Calculated properties

trigonal NaRhS2 in #164, +2% strain applied along the [11-20] axis; r²SCAN+D3(BJ)-ATM (remark: without LO-TO splitting); highest-frequency Γ mode without LO–TO splitting 327 cm-1
cubic Eu2FeH6 in #225, (001) in-plane biaxial strain of -0.5%; HSE06 hybrid DFT; largest on-site spin moment 6.875 μB; total energy per atom referenced to zero strain 0.214 meV/atom; average in-plane normal stress (+ tensile, − compressive) -0.669 GPa
monoclinic Ag2PbGeS2Se2 in #5; PET-MAD-S 1.6 (machine-learned potential); lowest optical-branch frequency at the BZ center (negative for an imaginary mode) 30.81 cm-1
monoclinic YN2 in #15; BLYP; DOS within ~0.2 eV of E_F 0.548 states/eV per atom
In2Ga2P3Sb in R3m; DFT-LDA (remark: doubtful: it includes the strain energy of another functional's geometry); E_form -0.19 eV/atom
rhombohedral Zr3Te2Se in #155; r²SCAN+rVV10; E_form -1.21 eV/atom
tetragonal Cs2TeCl4I2 in #139, under 4.5 GPa; DFT (PBEsol); V/N 29.5 Å³ per atom
rhombohedral AuIrTe2 in #166; PET-OMat-S (machine-learned potential); G_H 24.53 GPa; aggregate Young's modulus Y (VRH) 66.67 GPa; stiffness matrix element C11 107.9 GPa; stiffness matrix element C12 46.09 GPa; stiffness matrix element C13 56.54 GPa; stiffness matrix element C33 214.4 GPa
Na2YAgI5Br in P1; HSE06 hybrid DFT; V/N 39.0 Å³ per atom
orthorhombic InTaO4 in #65; r2SCAN meta-GGA; lowest optical-branch frequency at the BZ center (negative for an imaginary mode) 10.00 cm-1
CaMn2Bi2 in I4/mmm, at 0.5 GPa; r2SCAN meta-GGA; unit-cell edge length a 4.286 Å; c-axis length 14.48 Å; D_calc 7.090 g/cm³; ⟨d_NN⟩ 2.959 Å; mean distance d_avg of the 8 nearest atoms from the Ca site 3.519 Å
orthorhombic V2Ag in #69; PET-MAD-S 1.6 (machine-learned potential) (remark: without LO-TO splitting); highest-frequency Γ mode without LO–TO splitting 316 cm-1
tetragonal NbNi2Ag in #123; HSE06 hybrid DFT; lowest optical-branch frequency at the BZ center (negative for an imaginary mode) 103.2 cm-1
tetragonal RbKO in #131; PET-OMAD-S+D3(BJ) (machine-learned potential); stiffness matrix element C44 2.28 GPa; Poisson's ratio (Hill) 0.379
orthorhombic BaMg2O3 in #71, (100) in-plane biaxial strain of +0.8%; HSE06 hybrid DFT; calculated direct gap E_g,dir 4.890 eV
orthorhombic PSF3 in #31, under 1 GPa; HSE06+D3; calculated direct gap E_g,dir 6.178 eV
L12 CrNi3 in Pm-3m, -2% uniaxial strain along [001]; WC; net spin moment 0.55 μ_B/atom
Au3Cu5 in Cmmm, at 6 GPa; EAM (force field) (remark: without LO-TO splitting); highest-frequency Γ mode without LO–TO splitting 232 cm-1
orthorhombic Mg3SSe2 in #71; GLLB-SC; calculated band gap 4.24 eV
hexagonal Nb2BSb in #194, constrained to the Nb2BAs lattice; MS-PBEl; DOS within ~0.2 eV of E_F 0.299 states/eV per atom
cubic Fr2LuAgI6 in #225; DFT (PBEsol); highest zone-center phonon frequency of the computed cell 138.1 cm-1; Poisson's ratio (Hill) 0.329; polycrystalline longitudinal elastic wave velocity v_l 2.396 km/s; v_t (polycrystal) 1.209 km/s; θ_D from the mean sound velocity 116.9 K
trigonal NaTlS in #156; PET-OMat-S (machine-learned potential) (remark: without LO-TO splitting); highest-frequency Γ mode without LO–TO splitting 196 cm-1
cubic La5AgS8 in #216; DFT (PBEsol); V/N 29.1 Å³ per atom
rhombohedral LiN3 in #166; r2SCAN meta-GGA (remark: doubtful); harmonic average of the effective mass of holes over crystal directions 2.023 m0